Simulation summary

rev-vdW-DF2 predicts that Al(N(CH3)2)3 adsorbed on Al/Ni-terminated NiAl(110) precovered with 8.5 CO per nm² (simulation cell of 1.64 nm² in the surface plane) has a longest Al-N bond length in the adsorbate of 1.80 Å and an intra-adsorbate C–N bond length of 1.45 Å.